First-principles data

Si3CGe2 (P3m1), at 4 GPa by GFN1-xTB (tight binding) → density of electronic states g(E) within roughly 0.2 eV on either side of the Fermi level 0.103 states/eV per atom
ZnReS4 (P2/m), at 12 GPa by DFT (PBEsol) → density of electronic states g(E) within roughly 0.2 eV on either side of the Fermi level 0.432 states/eV per atom
Mn2Fe3 (Fmmm), -2.4% biaxial strain in the (001) plane by DFT (PBEsol) → density of electronic states g(E) within roughly 0.2 eV on either side of the Fermi level 1.245 states/eV per atom, spin polarisation near the Fermi level 37.00 %, largest single-site spin moment (m_max) 1.980 Bohr magnetons, energy difference ΔE with respect to the unstrained lattice 20.37 meV per atom, mean in-plane normal stress in the tension-positive convention -13.64 GPa
LiLaSb2 (P4/nmm), -2.25% biaxial strain in the (001) plane, other dimensions held by WC (remark: doubtful) → density of electronic states g(E) within roughly 0.2 eV on either side of the Fermi level 0.169 states/eV per atom
ZrMoN2 (P-3m1) by DFT (PBE) (remark: doubtful) → density of electronic states g(E) within roughly 0.2 eV on either side of the Fermi level 0.335 states/eV per atom
SrMn2ZrO6 (P4/mmm), at 12 GPa by DFT (PBEsol) → density of electronic states g(E) within roughly 0.2 eV on either side of the Fermi level 0.365 states/eV per atom, spin polarisation near the Fermi level -54.49 %, largest single-site spin moment (m_max) 2.051 Bohr magnetons
MoSi2-type AlAu2 (I4/mmm) by revPBE → density of electronic states g(E) within roughly 0.2 eV on either side of the Fermi level 0.234 states/eV per atom, Fermi velocity averaged over the Fermi surface 11.85 10⁵ m/s
Pd6GeBi (R-3m), +1.5% biaxial strain in the (0001) plane by DFT (PBE) → density of electronic states g(E) within roughly 0.2 eV on either side of the Fermi level 0.608 states/eV per atom, energy difference ΔE with respect to the unstrained lattice 4.532 meV per atom, mean in-plane normal stress in the tension-positive convention 3.014 GPa
KLaTiNbO6 (F-43m), +1.6% uniaxial strain along [111], other dimensions held by DFT (PBE) → density of electronic states g(E) within roughly 0.2 eV on either side of the Fermi level 0.204 states/eV per atom
TiNbCl6 (Fm-3m) by AM05 → density of electronic states g(E) within roughly 0.2 eV on either side of the Fermi level 0.636 states/eV per atom
RuNi2Si6 (P-3m1) by DFT (PBE) → density of electronic states g(E) within roughly 0.2 eV on either side of the Fermi level 0.255 states/eV per atom
Ni2SbBr (P-6m2), at 10 GPa by DFT-LDA → density of electronic states g(E) within roughly 0.2 eV on either side of the Fermi level 0.451 states/eV per atom, Fermi velocity averaged over the Fermi surface 4.973 10⁵ m/s
molybdenum tetraboride (Immm) by AM05 → density of electronic states g(E) within roughly 0.2 eV on either side of the Fermi level 0.081 states/eV per atom
Mn3Ni3Sn2 (P4mm) by DFT (PBEsol) → density of electronic states g(E) within roughly 0.2 eV on either side of the Fermi level 0.688 states/eV per atom, spin polarisation near the Fermi level -8.51 %, largest single-site spin moment (m_max) 2.793 Bohr magnetons
Ta2NbN3 (P-6), +1% biaxial strain in the (0001) plane, other dimensions held by DFT (PBEsol) → density of electronic states g(E) within roughly 0.2 eV on either side of the Fermi level 0.108 states/eV per atom, energy difference ΔE with respect to the unstrained lattice 5.057 meV per atom, mean in-plane normal stress in the tension-positive convention 7.319 GPa
PdAu3 (P-6m2) by WC → density of electronic states g(E) within roughly 0.2 eV on either side of the Fermi level 0.420 states/eV per atom, Fermi velocity averaged over the Fermi surface 8.035 10⁵ m/s
MoN (P63/mmc), +3% biaxial strain in the (0001) plane by DFT-LDA → density of electronic states g(E) within roughly 0.2 eV on either side of the Fermi level 0.431 states/eV per atom
Ru2RhPt (P3m1), -3.6% uniaxial strain along [1-100], other dimensions held by revTPSS (remark: doubtful: the k-mesh, or the interpolation on it, may be too coarse) → density of electronic states g(E) within roughly 0.2 eV on either side of the Fermi level 1.122 states/eV per atom
Ta2S5 (I4/mmm), at 3 GPa by DFT (PBEsol) → density of electronic states g(E) within roughly 0.2 eV on either side of the Fermi level 0.401 states/eV per atom, relative enthalpy ΔH vs. the Cmmm polymorph 331.8 meV per atom
CdAu2Sn (F-43m), on the lattice of CdZn2Sn by DFT-LDA (remark: doubtful) → density of electronic states g(E) within roughly 0.2 eV on either side of the Fermi level 0.358 states/eV per atom
ordered GaAs0.5Sb0.5 (R3m), on the lattice of Al2AsSb by DFT (PBEsol) (remark: doubtful) → density of electronic states g(E) within roughly 0.2 eV on either side of the Fermi level 0.030 states/eV per atom
Hf2NbN3 (P-3m1) by PW91 → density of electronic states g(E) within roughly 0.2 eV on either side of the Fermi level 0.339 states/eV per atom
ZrCoGe2Si2 (R3m) by DFT (PBE) → density of electronic states g(E) within roughly 0.2 eV on either side of the Fermi level 0.301 states/eV per atom
Fe2CoPd5 (P4/mmm), -0.75% biaxial strain in the (100) plane by DFT (PBEsol) → density of electronic states g(E) within roughly 0.2 eV on either side of the Fermi level 0.713 states/eV per atom, spin polarisation near the Fermi level -56.69 %, largest single-site spin moment (m_max) 3.097 Bohr magnetons, energy difference ΔE with respect to the unstrained lattice 1.769 meV per atom, mean in-plane normal stress in the tension-positive convention -2.760 GPa
CoAg3Cu2 (P4mm) by DFT-LDA → density of electronic states g(E) within roughly 0.2 eV on either side of the Fermi level 0.823 states/eV per atom, spin polarisation near the Fermi level -62.07 %, largest single-site spin moment (m_max) 1.558 Bohr magnetons
Hf2Ag (I4/mmm), at 1.5 GPa by DFT (PBEsol) → density of electronic states g(E) within roughly 0.2 eV on either side of the Fermi level 0.414 states/eV per atom, Fermi velocity averaged over the Fermi surface 4.752 10⁵ m/s
RhAl3 (Pm-3m), -2% uniaxial strain along [111] by revTPSS → density of electronic states g(E) within roughly 0.2 eV on either side of the Fermi level 0.307 states/eV per atom, Fermi velocity averaged over the Fermi surface 6.212 10⁵ m/s, energy difference ΔE with respect to the unstrained lattice 3.522 meV per atom, longitudinal stress in uniaxial tension (+) or compression (−) -4.163 GPa
gamma'-MoC (P63/mmc) by DFT (PBEsol) → density of electronic states g(E) within roughly 0.2 eV on either side of the Fermi level 0.344 states/eV per atom
gamma titanium aluminide by AM05 → density of electronic states g(E) within roughly 0.2 eV on either side of the Fermi level 0.904 states/eV per atom, Fermi velocity averaged over the Fermi surface 3.725 10⁵ m/s, relative energy E_rel vs. the CuPt-type polymorph -225.2 meV per atom
Cd3SnS2Te2 (P4/mmm), at 0.5 GPa by DFT-LDA → density of electronic states g(E) within roughly 0.2 eV on either side of the Fermi level 0.215 states/eV per atom
TiTaGe2Si2 (F222), +1.5% shear strain between [010] and [001] by DFT (PBEsol) → density of electronic states g(E) within roughly 0.2 eV on either side of the Fermi level 0.282 states/eV per atom, energy difference ΔE with respect to the unstrained lattice 0.918 meV per atom, shear stress σs 1.315 GPa
beta-titanium, at 10 GPa by DFT (PBE) → density of electronic states g(E) within roughly 0.2 eV on either side of the Fermi level 2.042 states/eV per atom, Fermi velocity averaged over the Fermi surface 3.234 10⁵ m/s